According to PBE0-D3(BJ), the gas-phase reaction CrO2Cl2 + H2O → CrO2Cl(OH) + HCl (remark: not checked against measurements; the barrier from the reactants' complex may be much higher) has a one-step barrier height in enthalpy at 298 K with respect to the free reactants of 73.8 kJ/mol and an activation entropy at 298 K and 1 bar for a single step, relative to separated reactants of -142 J/(mol K).
At the ωB97M-V//ωB97X-D3(BJ) level, the gas-phase dissociation Ga(CF3)2⁻ → Ga(CF3)⁻ + CF3 (remark: not checked against measurements) shows a ΔE_diss(0 K) of 3.41 eV.
According to r2SCAN, fcc Cu(111) with one adsorbed Cu atom per cell (89 Å² surface cell) (remark: not checked against measurements) has a k∥-conserving fraction of electron reflection of 0.85 and a proportion of electrons scattered into another band on reflection of 0.00.
According to r2SCAN+rVV10, C2H6 on fluorinated wurtzite ZnO(10-10) with 11.9 F/nm² (coverage 0.75 per nm², intact) (remark: the surface is metastable, as it has a lower form) has an adsorbate charge state from Bader charge analysis (net charge, electron gain negative) of 0.02 e and a VL shift upon adsorption of -0.12 eV.
At the rev-vdW-DF2//r2SCAN+rVV10 level, the reaction H(g) → H(surface) on H/β-Ga2O3(010) (reconstructed, no other adsorbates, H coverage 10.2 nm⁻²) (1.37 nm² cell) (remark: not checked against measurements; a rebuilt layer, which a real surface needn't reach) shows a ΔE_r averaged over coverage from 0 to this value of -2.92 eV.
According to harmonic transition-state theory on optB88-vdW//rev-vdW-DF2, the reaction Si(CH3)3(N(CH3)2)* → Si(CH3)2(N(CH3)2)* + CH3* on Mo(110) (remark: the same calculation in rev-vdW-DF2 missed its lab check on barriers) has a log10 of the forward rate constant in s⁻¹ at 200 °C of 5.2, a log10 of the forward rate constant in s⁻¹ at 300 °C of 6.3, a log10 of the forward rate constant in s⁻¹ at 400 °C of 7.0, a log10 of the reverse rate constant in s⁻¹ at 300 °C, per site at unit coverages of -3.6 and a log₁₀ of the surface reaction probability per collision from the gas phase at 300 °C of -2.0.
At the binary-encounter-Bethe (BEB) theory on Hartree-Fock orbitals with an ωB97M-V threshold level, gaseous ZnCpEt (name: (cyclopentadienyl)(ethyl)zinc) (remark: not checked against measurements) shows a total electron impact ionisation cross-section at 70 eV of 18.9 Å², a total electron impact ionisation cross-section at 100 eV of 18.5 Å², a total electron impact ionisation cross-section at 200 eV of 15.0 Å², a total electron impact ionisation cross-section at 500 eV of 9.13 Å² and a total electron impact ionisation cross-section at 1000 eV of 5.66 Å².
At the optB86b-vdW on r2SCAN geometries level, Mo migration by the vacancy mechanism in RuTi in Pm-3m (on Ti's site, paired with a vacancy of Ti) (remark: not checked against measurements) shows an impurity–vacancy binding energy (positive if attractive) of 0.16 eV.
At the r2SCAN+rVV10 level, a (110)-oriented SrTiO3/BaTiO3 perovskite superlattice (1 and 1 cation planes in turn, stress-free, space group Pm, pseudocubic axes a ≤ b) (remark: this method missed its lab check; the cell is polar, so this may be a frozen ferroelectric's response; omits the quantum motion that keeps real SrTiO3 non-polar) shows an ω_soft (E ∥ a) of 102 cm⁻¹, a soft-mode frequency along the b axis of 102 cm⁻¹, a soft-mode frequency (E ∥ c) of 85 cm⁻¹, a soft-mode dielectric strength normalised to the sum over all polar phonons (E ∥ a) of 0.14, a fraction of the b-axis ionic permittivity due to the soft mode of 0.14 and a soft-mode fraction of the ionic dielectric constant along c of 0.82.
According to LC-ωPBE-D3(BJ)/SMD//B3LYP-D4, Si–O bond cleavage in SiF3-OSi(OH)F2 (a cluster model of SiO2) by H3PO4 in aqueous solution (3 further explicit waters, etchant at 1 mol/L, associative path) (remark: this method missed its lab check; the change with temperature is unreliable) has a log10 of the Eyring rate constant per bond (s⁻¹) at 80 °C and 1 M etchant of 5.3 and a log10 of the Eyring rate constant per bond (s⁻¹) at 160 °C and 1 M etchant of 4.8.
According to transition-state theory on optB88-vdW//r2SCAN+rVV10, the reaction O-H* + HfCl4 → O-HfCl3* + HCl at a full inhibitor layer of 1,2,4-triazole (bound by triazole + OH* → C2H2N3* + H2O; 3.4 per nm²), less one molecule per cell, on amorphous SiO2 with 4.1 OH per nm² (1.45 nm² cell, gas at 10 Pa) (remark: not checked against measurements; one patch of a glass that a learned potential made; the slab has a lower form; with estimated vibrations) has a log₁₀ of the net reaction rate per surface site (s⁻¹) at 150 °C, side reactions ignored of 3.7, a log₁₀ of the net reaction rate per surface site (s⁻¹) at 250 °C, side reactions ignored of 4.1 and a log₁₀ of the net reaction rate per surface site (s⁻¹) at 350 °C, side reactions ignored of 4.1.
At the r2SCAN on HSE06 geometries level, a substitutional Zn impurity at the In site (ZnIn) in c-In2O3 (charge 0, spin 1/2, on the In site with 6 O at a mean 2.19 Å, about C2 symmetry, nucleus: In with 6 O at 2.17 to 2.22 Å, 4.69 Å from the atom with the most spin, mean of 2 alike) (remark: a lower, rearranged state exists) shows an indium-115 quadrupole coupling constant eQV_zz/h of 146 MHz and a ∫(ρ↑ − ρ↓) dV over the atom's Voronoi cell of 0.000 electrons.
According to scalar-relativistic r2SCAN, the F–Sn pair (neutral atoms, isolated) (lowest electronic state found) has a HOMO energy at 1.1 Å of -3.39 eV, a HOMO energy at 1.2 Å of -3.29 eV, a HOMO energy at 1.3 Å of -3.31 eV, a HOMO energy at 1.4 Å of -3.40 eV, a HOMO energy at 1.5 Å of -3.53 eV and a HOMO energy at 1.6 Å of -3.67 eV.
At the HSE06-D3(BJ)//r2SCAN+rVV10 level, the reaction N-H* + HfCl4 → N-HfCl3* + HCl at a full inhibitor layer of pivalic acid (bound by tBuCOOH + NH2* → C5H9O2* + NH3; 3.4 per nm²), less one molecule per cell, on a-Si3N4 with 4.3 NH2/nm² and 4.3 NH/nm² (1.16 nm² cell) (remark: not checked against measurements; its edge-sharing tetrahedra may be unusually reactive; one patch of a glass that a learned potential made; the slab has a lower form) shows an overall reaction energy, separated reactants to separated products of 0.27 eV.
According to scalar-relativistic LDA, the Cl–Ti pair (neutral atoms, isolated) (lowest electronic state found, spin-unrestricted) (remark: unlike r2SCAN's) has a number of unpaired electrons (n_α − n_β) at r = 1 Å of 3, a number of unpaired electrons (n_α − n_β) at r = 1.1 Å of 3 and a number of unpaired electrons (n_α − n_β) at r = 1.8 Å of 1.
At the PBEsol level, F on O's site next to a vacancy of O in rutile GeO2 in P42/mnm (in the lowest form on its migration path) (remark: a rival form or path lies close; not checked against measurements) shows a lowest principal value of the elastic dipole tensor for q = +1, E_F = E_VBM (positive = expansive) of -7.6 eV, an intermediate principal double-force moment of the defect (elastic dipole, positive = expansive), charge +1, Fermi level at the top of the valence band of -0.4 eV and a largest elastic dipole eigenvalue at charge +1, Fermi energy at the valence-band maximum (positive if the lattice expands) of 4.4 eV.
At the ωB97M-V/SMD//B3LYP-D4 level, the Si–N bond-breaking reaction between HF2⁻ and a cluster mimicking silicon nitride (Si(OH)3-N(SiH3)2) under aqueous conditions (3 further explicit waters, etchant at 1 mol/L, associative path) (remark: this method missed its lab check; the change with temperature is unreliable; ωB97M-V's Si-N barriers are far below those from measured etch rates) shows a Gibbs energy of activation at 80 °C taken as the largest increase from the reactants or any preceding minimum of 79.1 kJ/mol and a log10 of the Eyring rate constant per bond (s⁻¹) at 80 °C and 1 M etchant of 1.2.
According to PBE0-D3(BJ)//ωB97X-D3(BJ), the metathesis reaction SnCl4 + Si2H6 → SnHCl3 + SiH3SiH2Cl in the gas phase (remark: not checked against measurements) has an enthalpy of reaction at 298 K of -16.9 kJ/mol.
According to r2SCAN + T-matrix and Boltzmann transport, an interstitial Ta atom (Ta_i) in wurtzite AlN (charge +5, no free-carrier scattering, averaged over directions) (remark: this method missed its lab check on dopants that give free carriers; the defect's scattering is probably a little low) has a lattice thermal conductivity at 300 K for a defect concentration of 1 × 10¹⁷ cm⁻³ of 341 W/m·K, a lattice thermal conductivity κ_L (300 K, 1e18 defects/cm³) of 316 W/m·K, a phononic thermal conductivity at 300 K with 1 × 10¹⁹ defects per cubic centimetre of 212 W/m·K and a lattice thermal conductivity (LTC) with 1 × 10^20 defects/cm^3 at T = 300 K of 71.1 W/m·K.
At the r2SCAN level, a vacancy of O in monoclinic ZrO2 in P21/c (on the O site with 3 Zr neighbours at a mean 2.09 Å, net spin 1 μB at charge +1 and 0 μB at charge 0, in a metastable form at charge 0) (remark: such energies were too low in their lab check) shows a vertical optical ionization energy, electron to the conduction band, initial charge state 0 of 1.61 eV.
According to r2SCAN, a Ga atom (bonded to 4 O; 3.72 Å from the defect) at an O vacancy (charge 0; the missing O was bonded to 2 In and 1 Ga; nearest metals In at 1.4 Å, Ga at 1.7 Å, In at 2.2 Å, Ga at 3.7 Å and Ga at 3.7 Å) in amorphous InGaZnO4 (a-InGaZnO4) (remark: not checked against measurements; a learned potential made the glass; with the core hole its sign may differ) has a Ga 1s BE shift (initial state only) vs. mean Ga BE of the defect-free film of -0.43 eV and an initial-state ΔBE(Ga 1s) vs. the same atom without the defect of 0.02 eV.
According to HSE06 (relaxed in HSE06), fluorine incorporated in place of oxygen in an amorphous In-Zn-O network (In-to-Zn ratio of 5 to 1) (at an O site originally bonded to Zn at 1.86 Å, Zn at 1.98 Å, In at 2.04 Å, Fermi level at the conduction band minimum, against ½F2 and ½O2) (remark: a learned potential made the glass; not checked against measurements; one site in one model) has a formation energy at charge +1 of -1.66 eV.
At the r2SCAN+rVV10//rev-vdW-DF2 level, CH2CO* + O* → CHCO* + OH* on Ru(10-11) (remark: the same calculation in rev-vdW-DF2 missed its lab check) shows a barrier height from the separately adsorbed reactants of 1.52 eV.
According to r2SCAN, NiAl (CsCl structure) Σ3 (112)[1-10] STGB containing Ru substituted for Al (1.24 solute atoms per nm²) (remark: not checked against measurements; a lower, rearranged form isn't counted) has an energy of segregation from the same kind of site in bulk NiAl to the most stable site (negative if bound) of -0.54 eV.
According to rev-vdW-DF2, the AlH(CH2CHCH2) adsorbate on the Al/Ir-terminated IrAl(110) facet has a minimum adsorbate–surface Al–Ir distance of 2.42 Å, a shortest adsorbate-surface Al-Al bond length of 2.61 Å, a minimum adsorbate–surface C–Ir distance of 2.19 Å, a minimum adsorbate–surface H–Ir distance of 1.65 Å, a r(Al–C) within the adsorbate of 2.04 Å and a longest intra-adsorbate C-C bond length of 1.53 Å.
According to HSE06 on r2SCAN geometries, an In atom (neighbours O at 2.09, 2.10, 2.13 and 2.29 Å; nearest metal Ga at 3.10 Å; 1.94 Å from the defect) with the most spin in its sphere at an O vacancy (charge +1; the missing O was bonded to 1 In and 2 Ga; nearest metals Ga at 1.7 Å, In at 1.9 Å, Ga at 2.5 Å, Ga at 3.3 Å and In at 3.4 Å) in non-crystalline In-Ga oxide of metal composition In:Ga = 1:1 (remark: not checked against measurements; a learned potential made the glass; this method's Ga and In couplings were 30 to 70% too small in two measured radicals; the isotropic part lacks core polarization; this form is never the stable one in HSE06) has an isotropic part of the ¹¹⁵In hyperfine tensor of 2184 MHz, a ¹¹⁵In A-tensor principal value (smallest by absolute value) of 2092 MHz, a principal value of A(¹¹⁵In) with the second-largest magnitude of 2093 MHz and a ¹¹⁵In hyperfine interaction along the principal axis of strongest coupling of 2369 MHz.
At the r2SCAN on r2SCAN+rVV10 geometries level, a surface Ge atom (bonded to H and 2 Ge, and to Ga of the adsorbate; 0.2 Å above the adsorbate-free surface's top heavy atom) beside reacted GaMe3 (split into C2H6Ga (on Ge) and CH3 (on Si)) on Si0.5Ge0.5(100)-(2×1), with one H on each dimer atom (coverage 0.82 per nm²) (remark: one random arrangement of the alloy; other products may be lower) shows a ground-state partial charge on Ge from Bader analysis of 0.14 e and a final-state Bader charge of Ge, including the core-hole charge of -0.09 e.
At the r2SCAN+rVV10 level, TiO2 (anatase, 8 f.u.) with 4 of the Ti sites occupied by La and 2 of the O sites vacant (lowest arrangement found, stress-free, space group P21/c) (remark: not checked against measurements; the anatase cell is probably only metastable; the anatase cell is partly reconstructed) shows an effective co-ordination number of lanthanum of 6, a maximum displacement d_max of La from its ideal site of 1.14 Å and a maximum displacement d_max of O from its ideal site of 1.62 Å.
At the PBE0-D3(BJ)/SMD//B3LYP-D4 with no outer waters level, the aqueous half-reaction [MoO(OH)(H2O)4]²⁺ + H⁺ + e⁻ ⇌ [MoO(H2O)5]²⁺ (remark: the same calculation in ωB97M-V/SMD missed its lab check; the method's mean absolute error on like measurements is 0.38 V) shows an E° vs SHE of 0.18 V.
According to ωB97M-V//ωB97X-D3(BJ), gaseous Ta(OMe)3 (name: trimethoxotantalum) (remark: not checked against measurements) has an IE_v of 5.90 eV and an adiabatic IE of 5.80 eV.
At the r2SCAN+rVV10 with HSE06 band edges level, an interstitial O atom (O_i) in As2Se3 in C2/m (in the growth that favours it most, with chemical potentials relative to the elements of -1.96 eV for O) (remark: a lower state may be missing; not checked against measurements) shows an energy of formation for net charge 0 with the electron chemical potential at the VBM of 1.35 eV, an energy of formation for net charge -1 with the electron chemical potential at the VBM of 2.10 eV, an energy of formation for net charge -2 with the electron chemical potential at the VBM of 2.50 eV and a defect formation enthalpy with the Fermi energy at midgap of 1.35 eV.
According to r2SCAN, vacancy-mediated Cu diffusion on the Ti sublattice in Ti2CN in I41/amd (an ordered alloy) (remark: this method missed its lab check) has an activation energy for diffusion with a frozen-in vacancy concentration of 3.43 eV.